Calculations on a rhenium-on-molybdenum substitution in beta-MoB2 in No. 166 (1 in every 8 substituted) with DFT-LDA (remark: doubtful: it includes the strain energy of another functional's geometry) yield an energy of substitution of 0.73 eV.
With N12, we obtain for a chromium-on-indium substitution in chalcopyrite InCuS2 (1 in every 8 substituted) (remark: doubtful: it includes the strain energy of another functional's geometry) an energy of substitution of 1.00 eV.